compound & space group & case & theory & result \\
\hline
cubic Cu₂Te & - & - & HSE06 & net spin moment 0.00 Bohr magnetons per atom \\
Cr₂F₃Li₇O₆ & C2/m & - & r2SCAN+U & maximum local magnetic moment 1.67 μ_B; μ_0M_s 0.00 T; E(lowest non-FM order) − E(FM) -8 meV per magnetic atom \\
ZrNbC & Pnma & - & PBEsol & formation enthalpy -0.57 eV per atom \\
Br₉CsPd₂ & P6̄m2 & spin polarisation off & r2SCAN+rVV10 & ρ 3.85 g/cc; E_coh per atom 2.42 eV per atom \\
CeGe₂Li₄ & R3̄m & - & r2SCAN+rVV10 & mean atomic volume 18.3 Å3/atom \\
La₂Ni₂Zn & Immm & - & r2SCAN & formation enthalpy -0.32 eV per atom \\
Ge₂Ru₂Y & I4/mmm & - & r2SCAN & room-temperature resistivity 20.3 uOhm cm \\
Li4ZnAl3 & P-4m2 & - & PBEsol & resistivity of a square wire of width 8 nm at 300 K 27.0 uOhm cm \\